First-principles data

Compound	System	Theory	Remark	Intrinsic E$_c$ from the steepest slope of the path (forward) [MV/cm]	Intrinsic E$_c$ from the steepest slope of the path (backward) [MV/cm]
polar Pca2₁ phase of HfO$_2$ with 6.25 cat.% La and 6.25 cat.% Nb	(001) thin film, in-plane biaxial strain +2%, one Hf$_{28}$La$_2$Nb$_2$O$_{64}$ quasirandom supercell, homogeneous ferroelectric switching along the Pbcm path in which O²⁻ penetrates the cation planes	r2SCAN+rVV10	this method missed its lab check; real films switch at far lower fields	16.4	16.0